First-principles data

| Compound | System | Functional | Remark | Result |
|---|---|---|---|---|
| parallel-aligned MoS₂ bilayer undergoing in-plane interlayer translation from AbA BcB to AbA CaC registry | at -2% biaxial strain, sites lettered from the bottom, anions in capitals | rev-vdW-DF2 | not checked against measurements | peak interlayer shear stress 507 MPa |
| antiparallel bilayer of H-WTe2 on PtS2 sliding from AbC AcA to AbC BaB stacking | sites lettered from the bottom, anions in capitals, strained to a common lattice | DFT-LDA | not checked against measurements | peak interlayer shear stress (out of AbC AcA stacking) 1119 MPa |